First-principles data

compound  symmetry  theory  remark  PZC (RPBE) [V]  electrochemical double layer capacitance per unit area at the RPBE level [μF/cm²]
DyPd7Au4  P4/mmm  RPBE  on (001)  0.42  14.2
Pd$_3$Sn$_2$Sb  Pnma  RPBE  on (031)  -0.43  17.2